First-principles data

Within HSE06 with spin-orbit coupling where it matters, at 300 K, Ga₂GeO₅ (space group Pnnm, no. 58) is found to have a density of states effective mass for electrons m_de with the HSE06 hybrid functional of 0.32 m0.
Antisite Cd on the Si sublattice in Ag₂CdSiSe₃S (space group Cm, no. 8) was studied in r2SCAN+rVV10, against HSE06's band edges, where its deepest defect level measured from the nearest band edge equals 0.50 eV.
Within DFT (r2SCAN), Ho₃Ge₄Si (space group P6̄2c, no. 190) is found to have a density of 8.13 g/cm^3, a formation energy with respect to competing phases of -8 meV/atom and a DOS at the Fermi level of 0.28 per eV per atom.
The (150) surface of TiReB (space group Cmcm) was studied in DFT (r2SCAN), where its surface formation energy equals 3.4 J m⁻².